{"formula": "SiMe3Cl adsorbed on bare tetragonal SrTiO3(001), TiO2-ended", "case": "coverage 0.83 per nm², reacted: split into SiC3H9 (on O and Ti) and Cl (on Ti), 1 Si-Cl bond opened", "xc": "RPBE-D3//r2SCAN+rVV10", "remark": "not checked against measurements; the real surface's reconstruction is left out; other products may be lower", "reactive adsorption energy from the gas (negative if exothermic) [eV]": -1.90}
{"formula": "acetic acid adsorbed on bare 4H-SiC(11-20)", "case": "coverage 0.93 per nm², reacted: split into C2H3O2 (on C and Si) and H (on C), 1 O-H bond opened", "xc": "HSE06-D3//r2SCAN+rVV10", "remark": "the same calculation in r2SCAN+rVV10 missed its lab check; other products may be lower", "reactive adsorption energy from the gas (negative if exothermic) [eV]": -5.28}
{"formula": "SiH3(NMe2) adsorbed on bare Si(111), with adatoms and rest atoms (2×2)", "case": "coverage 0.65 per nm², reacted: split into SiH3 (on Si) and C2H6N (on Si), 1 Si-N bond opened", "xc": "rev-vdW-DF2//r2SCAN+rVV10", "remark": "the same calculation in r2SCAN+rVV10 missed its lab check; other products may be lower", "reactive adsorption energy from the gas (negative if exothermic) [eV]": -1.97}
{"formula": "Hf(NMe2)4 adsorbed on fluorinated anatase TiO2(001), with 4.7 terminal F per nm²", "case": "coverage 0.78 per nm², reacted: split into HfC6H18N3 (on F, O and Ti) and C2H6N (on Ti), 1 Hf-N bond opened", "xc": "ωB97M-V//r2SCAN+rVV10", "remark": "not checked against measurements; the real surface's reconstruction is left out; other products may be lower", "reactive adsorption energy from the gas (negative if exothermic) [eV]": -3.72}